Crystal	Case	Functional	Remark	Energy of mixing from SiP and SiAs as such sheets [meV/atom]
Si₂AsP	two-dimensional crystal	LDA	-	3.377
Si3As2P	sheet	HSE06	doubtful: it includes the strain energy of another functional's geometry	5.025